Simulation summary

trigonal CoPtPd2Si5 (space group P3m1, no. 156)
functional: OFR2
computed electronic band gap: 0.00 eV

cubic Pb3ZnS4 (space group P-43m, no. 215), at the lattice parameters of Pb3ZnSe4
functional: HSEsol
computed electronic band gap: 0.85 eV

trigonal Mg3Zn3Se5Te (space group P3m1, no. 156)
functional: HSE06 hybrid DFT
computed electronic band gap: 1.73 eV

TaMoSi2C4 (space group P3m1), P3m1 order with 40% unlike pairs
functional: HSE06 hybrid DFT
computed electronic band gap: 0.00 eV

tetragonal SnAu2GeP4 (space group I-42m, no. 121)
functional: HSE06 hybrid DFT
computed electronic band gap: 0.00 eV

tetragonal Fe2Pt5Zn (space group I4/mmm, no. 139), FM ordering
functional: WC
computed electronic band gap: 0.00 eV

AlB2-type MnB2 (space group P6/mmm)
functional: TM
remark: not the ground state
computed electronic band gap: 0.00 eV
observed: band gap = 0 eV (a metal, no gap)

V2InO6 (space group C2/m)
functional: r2SCAN meta-GGA
computed electronic band gap: 0.00 eV

trigonal Pd2Cu7Sn3 (space group P3m1, no. 156)
functional: DFT-LDA
computed electronic band gap: 0.00 eV

tetragonal ZrSnSe2S2 (space group P-4, no. 81), under biaxial strain of +0.8% in the (110) plane
functional: optB86b-vdW
computed electronic band gap: 1.03 eV

tetragonal HfZr2Ag (space group P4/mmm, no. 123), under biaxial strain of -2% in the (110) plane
functional: r2SCAN meta-GGA
computed electronic band gap: 0.00 eV

rhombohedral TiRu4NiAl2 (space group R-3m, no. 166)
functional: DFT (PBEsol)
computed electronic band gap: 0.00 eV

CsLaPbF6 (space group P31c), P3 order with 100% unlike pairs
functional: HSE06 hybrid DFT
computed electronic band gap: 6.79 eV

orthorhombic NiCuAl2 (space group Cmme, no. 67), at the lattice parameters of IrCuAl2
functional: DFT (PBEsol)
computed electronic band gap: 0.00 eV

cubic CaF2 (calcium difluoride) (space group Fm-3m, no. 225), under biaxial strain of -1.5% in the (110) plane
functional: HSE06 hybrid DFT
computed electronic band gap: 9.40 eV
observed: unstrained CaF2 (Fm-3m): band gap = 12.2 eV

monoclinic VPd6Au2 (space group C2/m, no. 12), +3% [001]/[010] shear strain
functional: HSE06 hybrid DFT
computed electronic band gap: 0.00 eV

orthorhombic HfSi3C4 (space group Amm2, no. 38)
functional: DFT-LDA
computed electronic band gap: 0.96 eV

orthorhombic CH3Cl3Sn (space group Pnma, no. 62), under an applied pressure of 1 GPa
functional: r²SCAN0
computed electronic band gap: 6.25 eV

monoclinic Ca2MoO5 (space group C2, no. 5), under biaxial strain of -0.75% in the (001) plane
functional: DFT (PBEsol)
computed electronic band gap: 2.95 eV

rhombohedral LaClAt2 (space group R3m, no. 160)
functional: r²SCAN+rVV10
computed electronic band gap: 2.29 eV

rhombohedral Co2Cu5 (space group R-3m, no. 166)
functional: PBEsol+DMFT
computed electronic band gap: 0.00 eV

CsRbO2 (space group C2), C2 order with 62% unlike pairs
functional: HSE06 hybrid DFT
computed electronic band gap: 3.31 eV

cubic ordered Cd0.75Zn0.25Te (space group P-43m, no. 215)
functional: PBEsol+D3
computed electronic band gap: 0.79 eV

rhombohedral PtNi2Ge4 (space group R-3m, no. 166), under biaxial strain of -1.2% in the (0001) plane
functional: HSE06 hybrid DFT
computed electronic band gap: 0.00 eV